Simulation summary

Formula, System, Method, Remark, Share of the conduction band edge on Mo [%], Spin splitting of the conduction band edge (minority minus majority) [eV]
α-Ga2O3 (R-3c) with Mo on 6.25% of the Ga sites (2.6×10²¹ cm⁻³), "periodic array of neutral dopants, at the undoped r2SCAN lattice, no spin-orbit coupling", r2SCAN meta-GGA, not checked against measurements, 1.1, 0.050